Calculated properties

We ran r2SCAN+rVV10 on Sn (110) [I41/amd]/TaC (100) [Fm-3m], coincidence cell 2 and found that its work of separation (WoS) is 1.15 J/m2, its closest atomic contact across the interface is 2.57 Å and its work function of Sn minus that of TaC is 0.917 eV.
We ran r2SCAN+rVV10 on FeP2 (101) [Pnnm]/Si (100) [Fd-3m] and found that its work of separation (WoS) is 2.58 J/m2, its closest atomic contact across the interface is 2.33 Å and its interface dipole is -0.110 eV.
When NdSF (001) [P4/nmm] grown on CuInSe2 (110) [I-42d] is calculated with r2SCAN+rVV10 with HSE06 band edges (remark: 4f levels left out), the valence band offset (NdSF relative to CuInSe2) is -1.60 eV and the conduction band offset (NdSF relative to CuInSe2) is -0.292 eV.
When Pbca HfO2(010) on P3221 SiO2(10-10) is calculated with r2SCAN+rVV10 with HSE06 band edges, the valence band offset (HfO2 relative to SiO2) is 0.515 eV and the conduction band offset (HfO2 relative to SiO2) is -1.34 eV.
When the Sb (0001)/single-layer WSSe (S side down) junction is calculated with r2SCAN+rVV10, the rigid work of separation is 0.253 J/m2, the interlayer spacing at the contact is 3.45 Å, the contact work function is 4.18 eV and the vacuum level (VL) shift due to the added sheet is -0.626 eV.
We ran r2SCAN+rVV10 on In (101) [I4/mmm]/TiAl (110) [P4/mmm], coincidence cell 3 and found that its work of separation (WoS) is 1.99 J/m2, its closest atomic contact across the interface is 2.85 Å and its work function of In minus that of TiAl is -0.176 eV.
We ran r2SCAN+rVV10 with HSE06 band edges on CdS (110) [F-43m] with a CoSi2 (110) [Fm-3m] overlayer (remark: this method failed a lab check: a barrier's change between two metals on one substrate) and found that its n-SBH is 0.380 eV and its p-SBH is 1.73 eV.
We ran r2SCAN+rVV10 on LiCl (100) [Fm-3m]/SrSnO3 (101) [Pnma], coincidence cell 2 and found that its work of separation (WoS) is 0.818 J/m2, its closest atomic contact across the interface is 1.89 Å and its interface dipole is -0.0926 eV.
When ZnTe (110) [F-43m]/Cu2HgSiTe4 (103) [I-42m], coincidence cell 3 is calculated with r2SCAN+rVV10, the work of separation (WoS) is 0.297 J/m2, the closest atomic contact across the interface is 2.41 Å and the interface dipole is -0.191 eV.
When AlP (110) [F-43m] grown on BaMg2As2 (0001) [P-3m1] is calculated with r2SCAN+rVV10 with HSE06 band edges, the valence band offset (AlP relative to BaMg2As2) is -0.556 eV and the conduction band offset (AlP relative to BaMg2As2) is 0.136 eV.
When the W (100)/single-layer MoSe2 junction is calculated with r2SCAN+rVV10 (remark: the sheet didn't stay whole), the rigid work of separation is 2.42 J/m2, the interlayer spacing at the contact is 2.25 Å, the contact work function is 4.21 eV and the vacuum level (VL) shift due to the added sheet is 0.314 eV.
We ran r2SCAN+rVV10 with HSE06 band edges on Ca3WO6 (001) [P21/c] with a Mo (110) [Im-3m] overlayer, coincidence cell 3 (remark: this method failed a lab check: a barrier's change between two metals on one substrate) and found that its n-SBH is 0.896 eV and its p-SBH is 3.72 eV.